{"compound": "Mg at the (10-12)[1-210] symmetric tilt grain boundary in hcp Ru", "system": "substituting for Ru, 2.92 solute atoms per nm²", "method": "r2SCAN + Landauer transport", "remark": "this method missed its lab check on pure metals' clean boundaries; may not be converged", "specific resistance added to the clean boundary's [fΩ m²]": 0.075, "specific resistance [fΩ m²]": 0.620, "mean electron reflection probability [%]": 51.9, "Landauer conductance per area [×10¹⁵ S/m²]": 0.8374}
{"compound": "the reaction SiH2N(CH3)2* → N(CH3)2* + SiH2* on Si-terminated MnP-type RhSi(011) (axes b < a < c)", "method": "optB88-vdW//rev-vdW-DF2", "remark": "not checked against measurements", "reaction energy (each species adsorbed separately) [eV]": 0.52}
{"compound": "gaseous GaMe2(NHtBu)", "system": "name: (tert-butylamido)dimethylgallium", "method": "ωB97M-V//ωB97X-D3(BJ)", "remark": "not checked against measurements; the ion is at best metastable", "adiabatic electron affinity [eV]": -0.25, "anion vertical detachment energy [eV]": 0.61}
{"compound": "dissociative attachment of a free electron to TiF3Cl (gas phase, products TiF2Cl⁻ and F)", "method": "PBE0-D3(BJ)//ωB97X-D3(BJ)", "remark": "not checked against measurements; a ground state's spin is unsure", "thermochemical threshold energy at 0 K [eV]": 4.06}
{"compound": "slab model of the antipolar orthorhombic Pbca ZrO2 (010) surface (free-standing, 6 cation layers)", "system": "reference cell for hkl: 10.1 × 5.3 × 5.1 Å, O → NH substitutions per face: 2 per 51 Å²", "method": "LDA on r2SCAN+rVV10 geometries", "remark": "not checked against measurements; sensitive to the arrangement of H", "magnitude of the difference between its faces' vacuum levels [eV]": 0.00}
{"compound": "an isolated pair of neutral Br and Pb atoms", "system": "lowest electronic state found, spin-unrestricted", "method": "scalar-relativistic r2SCAN", "expectation value of S² (0.35 Å apart)": 0.75, "expectation value of S² (0.4 Å apart)": 3.77, "expectation value of S² (0.45 Å apart)": 3.77, "expectation value of S² (0.5 Å apart)": 3.79, "expectation value of S² (0.6 Å apart)": 3.76, "expectation value of S² (0.7 Å apart)": 3.76}
{"compound": "gas-phase ion-pair dissociation e⁻ + CrO3 → CrO2⁺ + O⁻ + e⁻", "method": "PBE0-D3(BJ)//ωB97X-D3(BJ)", "remark": "not checked against measurements", "thermochemical threshold energy at 0 K [eV]": 12.49}
{"compound": "α-PbO2-type TiO2 with 1 Be for Ti and 1 O vacancy in 12 formula units", "system": "lowest arrangement found, stress-free, space group P1", "method": "r2SCAN+rVV10", "remark": "not checked against measurements; the α-PbO2-type cell's phonons weren't tested", "shortest lattice constant [Å]": 4.530, "middle lattice constant [Å]": 4.896, "longest lattice constant [Å]": 5.480, "volume per formula unit [Å³]": 30.38, "largest displacement from an ideal site [Å]": 0.87}
{"compound": "hydroxylated α-cristobalite SiO2(101) (single silanols, 4.9 OH/nm²)", "system": "band of the antisymmetric deformation of SiH3 bonded to O (2 modes per cell) at the reacting site before the step O-SiH3* + H2O → O-SiH2(OH)* + H2 (earlier: SiH3(NiPr2) binds at O-H and loses NiPr2 as HNiPr2), cell covering 1.6 square nanometres", "method": "r2SCAN+rVV10", "remark": "such values missed their lab check in r2SCAN+rVV10", "harmonic wavenumber of the band's lowest mode [cm-1]": 957, "harmonic wavenumber of the band's highest mode [cm-1]": 971, "harmonic wavenumber (as seen by a field normal to the surface) [cm-1]": 957, "harmonic wavenumber (as seen by a field parallel to the surface) [cm-1]": 964}
{"compound": "β-Si3N4(0001) surface with 6.0 NH2 and 6.0 NH groups per nm²", "system": "N atom (in C6H20N4Ta; bonded to 2 C and Ta; one of 3 alike) of the adsorbed product of the step N-Ta(NMe2)4* + NH3 → N-Ta(NH2)(NMe2)3* + HNMe2 (earlier: Ta(NMe2)5 binds at N-H and loses NMe2 as HNMe2), areal coverage of 0.67 per square nanometer", "method": "PBEsol ΔSCF on r2SCAN+rVV10 geometries", "remark": "not checked against measurements; the product may have lower forms", "core-level N 1s binding-energy shift (relative to N bonded to 2 C and Ta in gaseous Ta(NMe2)5, the mean over its unlike such atoms) [eV]": -0.87}
{"compound": "Al7ScN8", "space_group": "Cm, No. 8", "system": "Ni_i, chemically ordered alloy", "method": "HSE06 hybrid DFT", "distance from the Ni atom to its nearest neighbour, N (charge +2) [Å]": 1.98, "distance from the Ni atom to its nearest neighbour, N (charge +1) [Å]": 1.86, "distance from the Ni atom to its nearest neighbour, N (charge 0) [Å]": 1.86, "distance from the Ni atom to its nearest neighbour, N (charge -1) [Å]": 1.89, "distance from the Ni atom to its nearest neighbour, N (charge -2) [Å]": 1.98}
{"compound": "wurtzite AlN with 8.33% Ca and 4.17% V on the cation sublattice", "system": "cell and ions relaxed to zero stress, one Al42Ca4V2N48 SQS cell, single ferroelectric domain", "method": "HSE06 hybrid DFT", "remark": "not checked against measurements", "piezoelectric constant e33 [C/m²]": 1.57, "piezoelectric constant e31 [C/m²]": -0.55, "piezoelectric constant e15 [C/m²]": -0.30, "piezoelectric constant e31,f of a clamped film [C/m²]": -1.15}
{"compound": "dissociation of adsorbed Cp into adsorbed cyclo[CCHCHCHCH] and an adsorbed H atom on the Si-terminated NbSi2(10-12) surface", "method": "optB88-vdW//rev-vdW-DF2", "remark": "not checked against measurements; the surface itself rearranges", "reaction energy (each species adsorbed separately) [eV]": -0.46}
{"compound": "zinc-blende ZnS", "space_group": "F-43m, No. 216", "system": "H_i, lowest-energy configuration for each charge state", "method": "HSE06 hybrid DFT", "remark": "not checked against measurements", "change in formation energy at a hydrostatic volume change of -1.5% (charge -1, Fermi level at the valence band top) [meV]": 25, "change in formation energy at a hydrostatic volume change of +1.5% (charge -1, Fermi level at the valence band top) [meV]": -28, "change in formation energy at -2% biaxial strain in the (001) plane in the most favourable orientation (charge -1, Fermi level at the valence band top) [meV]": -30, "change in formation energy at +2% biaxial strain in the (001) plane in the most favourable orientation (charge -1, Fermi level at the valence band top) [meV]": -122, "change in formation energy at -1% strain under uniaxial stress along [110] in the most favourable orientation (charge -1, Fermi level at the valence band top) [meV]": -49, "change in formation energy at +1% strain under uniaxial stress along [110] in the most favourable orientation (charge -1, Fermi level at the valence band top) [meV]": -43}
{"compound": "a-InGaZnO4 obtained at a quenching rate of 270 K ps⁻¹", "system": "O atom (bonded to 1 In, 2 Ga and 1 Zn; 3.59 Å from the defect) at interstitial H (charge -1; as a hydroxyl; nearest metals Ga at 2.4 Å, In at 2.5 Å, Zn at 2.5 Å, In at 2.8 Å and In at 2.8 Å)", "method": "HSE06 on r2SCAN geometries", "remark": "such values missed their lab check; a learned potential made the glass; metals trap two of the electrons, and in HSE06 such forms are almost never as stable as charge +1; includes a lasting rearrangement of the glass", "quadrupole coupling C_Q of ¹⁷O [MHz]": 2.19}
{"compound": "dissociative attachment of a free electron to Si(O)H (gas phase, products SiO⁻ and H)", "method": "PBE0-D3(BJ)//ωB97X-D3(BJ)", "remark": "not checked against measurements", "thermochemical threshold energy at 0 K [eV]": 0.79}
{"compound": "BN", "space_group": "F-43m, No. 216", "system": "Mo_B, defect charge +1, spin magnetic moment 2 μB", "method": "r2SCAN + T-matrix", "remark": "not checked against measurements; the defect's scattering is probably a little low; a weak resonance can come from the cell's size; leaves out scattering by the defect's spin or reorientation", "resonant phonon-scattering frequency [THz]": 4.7}
{"compound": "Ca-doped wurtzite ZnO with Ca on 25% of cation sites", "system": "zero external stress, random alloy modelled by one Zn36Ca12O48 SQS", "method": "DFT (PBEsol)", "remark": "not checked against measurements", "longitudinal sound speed along c at open circuit [km/s]": 5.81}
{"compound": "ZrO2 (polar orthorhombic Pca2₁) doped with Ca on 6.25% of the cation sublattice and charge-balanced by vacancies on 3.12% of O sites", "system": "fully relaxed, one Zr30Ca2O62 special quasirandom structure (SQS), single-domain, x_1 along the long axis and x_3 along P, with P referenced to fluorite", "method": "HSE06 hybrid DFT", "remark": "not checked against measurements; the polar phase is strongly distorted", "elastic constant C11 [GPa]": 309, "elastic constant C22 [GPa]": 413, "elastic constant C33 [GPa]": 407, "elastic constant C23 [GPa]": 132, "elastic constant C13 [GPa]": 100, "elastic constant C12 [GPa]": 125}
{"compound": "Ir(211) with adsorbed CF4", "method": "optB88-vdW//rev-vdW-DF2", "remark": "the same calculation in rev-vdW-DF2 missed its lab check on binding energies", "harmonic free energy of adsorption at 10 Pa (200 °C) [eV]": 0.78, "harmonic free energy of adsorption at 10 Pa (300 °C) [eV]": 0.99, "harmonic free energy of adsorption at 10 Pa (400 °C) [eV]": 1.18}
{"compound": "AlIr", "space_group": "Pm-3m, No. 221", "system": "unsupported (100) film with a thickness of 1.05 nm, made, 7-atomic-layer slab with two Al-terminated surfaces", "method": "PBEsol + non-self-consistent spin-orbit coupling on rescaled r2SCAN geometries", "remark": "run without spin, though it may be magnetic", "density of states at the Fermi level [states/(eV atom)]": 0.645}
{"compound": "Si(100)-(2×1), with one Br on each dimer atom", "system": "one impact of a neutral 15 eV Ar atom, incident along the normal, aimed at a point 0.1 Å from the middle of the widest gap between the top atoms, on a line that passes 1.90 Å from Si 1.2 Å below the top and 0.15 Å from Si 2.5 Å below the top, slab at 0 K, depths below the host's highest atom, negative above it", "method": "r2SCAN molecular dynamics", "remark": "the total energy wasn't well conserved; one trajectory, not a mean", "gain in potential energy (at 49 fs) [eV]": 1.36, "gain in potential energy (at 57.1 fs) [eV]": 1.61, "gain in potential energy (at 76.8 fs) [eV]": 9.12, "gain in potential energy (at 121.8 fs) [eV]": 10.56, "gain in potential energy (at 289.8 fs) [eV]": 10.26, "gain in potential energy (at 493.5 fs) [eV]": 5.92}
{"compound": "ZrAl3", "space_group": "I4/mmm, No. 139", "system": "Mg_Zr, tetragonal D0₂₃ phase, Pearson symbol tI16", "method": "r2SCAN meta-GGA", "relaxation volume (200-site supercell) [Å³]": 0.8, "distance from the defect atom to the nearest Al atom [Å]": 2.83, "displacement of the Mg defect atom from the center of its site [Å]": 0.15, "Bader charge of the Mg defect atom [e]": 1.59}
{"compound": "CH3CH(CH3)NCHCHNC(CH2)CH3(ads) → CH3CH(CH3)NCHCHNC(CH)CH3(ads) + H(ads) on NiAl(110) with mixed Al/Ni termination", "method": "optB88-vdW//rev-vdW-DF2", "remark": "the same calculation in rev-vdW-DF2 missed its lab check", "activation barrier from the adsorbed reactant [eV]": 0.59, "energy of the transition state relative to the gas-phase reactant [eV]": -1.85}
{"compound": "Mo(110) (clean surface)", "system": "reaction Mo(PhEt)2 → Mo(PhEt)* + PhEt* (Mo(PhEt)2 = bis(ethylbenzene)molybdenum), in-plane cell area 1.12 nm², pressure of the gas 10 Pa", "method": "transition-state theory on rev-vdW-DF2//r2SCAN+rVV10", "remark": "this method missed its lab check on sticking probabilities; a higher saddle may lie on the way; crowded by its periodic images; the adsorbed molecule has a nearly broken bond; the saddle may be that of another motion; with estimated vibrations", "log10 of the rate constant of the reaction from the adsorbed state in s⁻¹ (250 °C)": 7.9}
{"compound": "the gas-phase abstraction Cu(acac)2 + CH3 → Cu(CH3C(O)CHC(CH2)O)(acac) + CH4", "system": "acac: acetylacetonate", "method": "PW6B95-D3(BJ)//ωB97X-D3(BJ)", "remark": "the same calculation in ωB97M-V missed its lab check on activation energies", "activation enthalpy at 298 K (from separated reactants, triplet path) [kJ/mol]": 28.5}
{"compound": "ZnTe", "space_group": "F-43m, No. 216", "system": "Ag substituting for Zn at an intrinsic stacking fault (ISF) on (111), defect charge of -1", "method": "r2SCAN meta-GGA", "remark": "not checked against measurements", "segregation energy (on the site nearest the fault plane, negative if bound, from the side of the polar fault on which the guest's energy is lower) [eV]": 0.000}
{"compound": "HfO2 (polar orthorhombic Pca2₁) doped with Ni on 6.25% of the cation sublattice and charge-balanced by vacancies on 3.12% of O sites", "system": "zero external stress, random alloy modelled by one Hf30Ni2O62 SQS", "method": "HSE06 hybrid DFT", "remark": "not checked against measurements", "Hill bulk modulus [GPa]": 209, "Hill shear modulus [GPa]": 103}
{"compound": "wurtzite ZnO", "space_group": "P63mc, No. 186", "system": "Zr_Zn, defects of charge +2 at 1×10²⁰ cm⁻³, no scattering by free electrons or holes, mean over crystal directions", "method": "HSE06 (partly with r2SCAN force constants) + T-matrix and Boltzmann transport", "remark": "the same calculation in r2SCAN missed its lab check on dopants that give free carriers; the defect's scattering is probably a little low; the change in the bonds probably reaches beyond the atoms calculated", "lattice thermal conductivity at 300 K (free paths limited by boundaries to 20 nm) [W/(m K)]": 9.03, "lattice thermal conductivity at 300 K (free paths limited by boundaries to 100 nm) [W/(m K)]": 16.1, "lattice thermal conductivity at 300 K (free paths limited by boundaries to 1000 nm) [W/(m K)]": 24.6}
{"compound": "coincidence interface of Ru(0001) with Ti(0001)", "system": "coincidence lattice with 16:13 surface cells, θ = 13.9°, ε(Ti) = 2.2%, 2.2%", "method": "DFT (PBEsol)", "remark": "not checked against measurements; an idealized interface", "work of cleaving inside the Ru, leaving its interfacial layer attached [J/m²]": 4.83}
{"compound": "gaseous RuCl2(OH)", "system": "name: dichloro(hydroxo)ruthenium", "method": "PBE0-D3(BJ)//ωB97X-D3(BJ)", "remark": "not checked against measurements", "anion vertical detachment energy [eV]": 3.52}
{"compound": "multilayer WS2 with 4 layers ordered AbA, BcB, AbA, BaB from the bottom up", "system": "stacking listed bottom to top, anions in uppercase", "method": "rev-vdW-DF2 with spin-orbit coupling", "remark": "not checked against measurements", "mean electrostatic potential at layer 2's atoms minus layer 1's (from the bottom) [mV]": -50.7, "mean electrostatic potential at layer 3's atoms minus layer 2's (from the bottom) [mV]": 59.0, "mean electrostatic potential at layer 4's atoms minus layer 3's (from the bottom) [mV]": -8.3}